First-principles data

Task: estimate the DD-RSH-CAM result for lead replacing magnesium in normal spinel magnesium aluminate.
Answer: nearest-neighbour Pb–O distance, charge state +2 1.99 Å, off-center displacement of Pb (charge state +2) 0.01 Å, nearest-neighbour Pb–O distance, charge state +1 2.09 Å, off-center displacement of Pb (charge state +1) 0.00 Å, nearest-neighbour Pb–O distance, charge state 0 2.19 Å and off-center displacement of Pb (charge state 0) 0.01 Å